## TiZrSrBaO6 (space group I-4)
r2SCAN+rVV10 results
remark: doubtful: it includes the strain energy of another functional's geometry
energy of mixing from BaSrZr2O6 and BaSrTi2O6 in the I-42m structure: 3.827 meV/atom